First-principles data

- MgZr3N4 (space group I4/mmm): r²SCAN magnetic moment per atom 0.00 μB/atom
- Ti12Ta8PdPt2Au9C16 (0001) (space group P-3m1), slab: large: the study of adsorption in BEEF-vdW (on RPBE's structures) BEEF-vdW error estimate for E_ads(H) 0.13 eV, σ(E_ads) of OH from the BEEF-vdW ensemble 0.16 eV, standard deviation of E_ads(H) − E_ads(OH) over the BEEF-vdW ensemble 0.14 eV